Q: What does harmonic transition-state theory on optB88-vdW//rev-vdW-DF2 give for CH3CH(CH2)CH3 ligand loss, Al(CH3CH(CH2)CH3)F2* → AlF2* + CH3CH(CH2)CH3*, on the Al/Rh-terminated (110) face of RhAl (remark: the same calculation in rev-vdW-DF2 missed its lab check on barriers)?
A: The base-10 logarithm of the forward reaction rate constant in s⁻¹ at 200 °C is 7.4, the base-10 logarithm of the forward reaction rate constant in s⁻¹ at 300 °C is 8.3, the base-10 logarithm of the forward reaction rate constant in s⁻¹ at 400 °C is 9.0, the log10 of the reverse rate coefficient in s⁻¹ per surface site at 300 °C, for unit coverages of the reacting species is 9.2 and the log10 of the reactive sticking coefficient at 300 °C is 0.0.

Q: What does B2GP-PLYP-D3(BJ)//ωB97X-D3(BJ) give for the gas-phase dissociative ionization e⁻ + Mo(allyl)2 → Mo(allyl) + allyl⁺ + 2 e⁻ (remark: not checked against measurements; a ground state's spin is unsure)?
A: The thermodynamic threshold energy at 0 K is 11.31 eV.

Q: What does CCSD(T)//PBE0-D3(BJ) give for the gas-phase reaction BeF2 → BeF + F (remark: not checked against measurements)?
A: The reaction enthalpy for bond cleavage at 298 K is 700.1 kJ mol⁻¹.

Task: estimate the a collision-limit estimate on CCSD(T)//PBE0-D3(BJ) result for the gas-phase reaction [GeEt2]2 → 2 GeEt2 (remark: not checked against measurements).
Answer: upper-limit estimate of log10(k∞ / s⁻¹) at T = 200 °C 0.9, upper-limit estimate of log10(k∞ / s⁻¹) at T = 300 °C 4.2 and upper-limit estimate of log10(k∞ / s⁻¹) at T = 400 °C 6.5

Task: estimate the BEEF-vdW on rescaled rev-vdW-DF2 geometries result for Ag in place of one Si atom in the top plane of the Si-terminated NbSi2(10-12) surface (remark: the same calculation in rev-vdW-DF2 missed its lab check on pure metals).
Answer: Ag-for-Si substitution energy vs. solid silver and silicon 1.27 eV and energy of the impurity at this site relative to the same kind of site 4.1 Å deep (negative means more stable here) -1.37 eV

Q: What does HSE06 on r2SCAN geometries give for a Ga atom (bonded to 4 O; 3.09 Å from the defect) at an O vacancy holding two H (charge 0; as two H on metals; the missing O was bonded to 2 In and 2 Zn; nearest metals Zn at 2.1 Å, In at 2.2 Å, Zn at 2.6 Å, In at 3.2 Å and Ga at 3.4 Å) in amorphous InGaZnO4 with a low mass density of 5.24 g cm⁻³ (remark: such values missed their lab check; a learned potential made the glass; includes a lasting rearrangement of the glass)?
A: The ⁷¹Ga C_Q is 15.3 MHz.

Task: estimate the HSE06 on r2SCAN geometries result for a Zn atom (bonded to 4 O; 3.63 Å from the defect) at an O vacancy (charge +2; the missing O was bonded to 2 In and 1 Zn; nearest metals In at 2.3 Å, In at 2.4 Å, Zn at 2.8 Å, In at 2.8 Å and In at 3.1 Å) in a-InGaZnO (In:Ga:Zn = 2:1:2) (remark: such values missed their lab check; a learned potential made the glass; the sign means little, as η is near 1).
Answer: ⁶⁷Zn quadrupolar coupling constant C_Q 25.8 MHz

Q: What does DFT (r2SCAN) give for cation-deficient wurtzite Al0.67Sc0.33N with 6.25% of cation sites vacant to compensate Ti on 18.8% of cation sites (zero stress, one Al20Sc16Ti9N48 special quasirandom structure (SQS)) (remark: not checked against measurements)?
A: The lattice constant a is 3.420 angstrom and the c-axis length is 4.537 angstrom.

Task: estimate the r2SCAN-D4//ωB97X-D3(BJ) result for the pre-reactive complex for gas-phase ligand exchange between WO2Cl2 and Al(CH3)3 to form WO2(CH3)Cl and Al(CH3)2Cl (multiplicity = 1) (remark: not checked against measurements).
Answer: enthalpy relative to the separated reactants at 298 K -63.4 kJ mol⁻¹

Task: estimate the r2SCAN-D4/SMD//B3LYP-D4 result for H3PO4-promoted Si–N hydrolysis of the silicon nitride model cluster Si(NH2)3-NHSiF3 in water (3 additional explicit water molecules, 1 M etchant, associative mechanism) (remark: this method missed its lab check).
Answer: Gibbs free energy of the fifth intermediate (adduct) relative to the separated reactants at 25 °C -18.2 kJ mol⁻¹, ΔG(TS6, Si–N cleavage) vs. separated reactants at 25 °C -5.1 kJ mol⁻¹ and Gibbs energy ΔG of the post-reactive complex relative to the reactants at infinite separation (25 °C) -98.3 kJ mol⁻¹

Q: What does ωB97M-V with measured sublimation enthalpies and rev-vdW-DF2's formation energy of the solid give for the reaction Ni(tmeda)Cl2(g) + Si2H6(g) → NiSi(s) + tmeda(g) + SiCl2(g) + 3 H2(g) (tmeda: tetramethylethylenediamine) (remark: this method missed its lab check)?
A: The change in enthalpy on reaction, ΔH, at 298 K is -0.35 eV.

Q: What does transition-state theory on r2SCAN+rVV10 give for the reaction AcOH → C2H3O2* + H* (by C-H scission; AcOH = acetic acid) on clean W(110) (surface cell area 1.13 nm², p = 10 Pa) (remark: this method missed its lab check on sticking probabilities; assumes that the H is carried off; the adsorbed molecule has a nearly broken bond)?
A: The log10 of the net turnover frequency in s⁻¹ at 150 °C, neglecting competing reactions is 4.2, the log10 of the net turnover frequency in s⁻¹ at 250 °C, neglecting competing reactions is 4.5, the log10 of the net turnover frequency in s⁻¹ at 350 °C, neglecting competing reactions is 4.4 and the log10 of the net turnover frequency in s⁻¹ at 450 °C, neglecting competing reactions is 4.4.

Task: estimate the r2SCAN+rVV10 on rescaled rev-vdW-DF2 geometries result for Al/Ir-terminated IrAl(110) with one Ir atom 2.3 Å below the surface replaced by I (remark: the same calculation in rev-vdW-DF2 missed its lab check on pure metals).
Answer: incorporation energy of I in place of Ir (I supplied by gaseous HI minus ½ H2, displaced atom going to crystalline Ir) 6.10 eV and energy of the impurity at this site relative to the same kind of site 4.4 Å deep (negative means more stable here) -1.64 eV

Task: estimate the RPBE at r2SCAN's lattice result for Li_Ga in GaN (gallium nitride) (charge 0, Cs but nearly C3v symmetry, local vibrational mode: the 3rd highest of 5, mostly of atoms other than the defect's Li, in a phonon gap) (remark: its lab check passed, but had no case like this).
Answer: harmonic vibrational frequency 452 cm⁻¹

Task: estimate the LC-ωPBE-D3(BJ)/SMD//B3LYP-D4 result for the aqueous cleavage of the Si-O bond of Si(OH)3-OSi(OH)3 (a cluster model of SiO2) by HF2⁻ (no further explicit waters, etchant at 1 mol/L, associative path) (remark: this method missed its lab check; the change with temperature is unreliable; with so few waters the separated reactants lie too high, so the etchant seems too reactive).
Answer: common logarithm of the transition-state theory (TST) rate per bond per second in 1 molar etchant at 80 °C 6.1

Task: estimate the ωB97M-V//PBE0-D3(BJ) result for the gas-phase reaction Cr(hfac)3 + H2O → Cr(OH)(hfac)2 + Hhfac (hfac: hexafluoroacetylacetonato) (remark: not checked against measurements).
Answer: reaction enthalpy at 298 K 148.3 kJ mol⁻¹, ΔG_rxn at 298 K and 1 bar 125 kJ mol⁻¹, ΔG_rxn at 500 K and 1 bar 108 kJ mol⁻¹ and ΔG_rxn at 700 K and 1 bar 91 kJ mol⁻¹